When Co1 Ir5 (space group P4/mmm, tetragonal) is calculated with GGA-PBEsol, the vt (polycrystal) is 3.287 km/s and the elastic-constant Debye temperature TD is 456.1 K.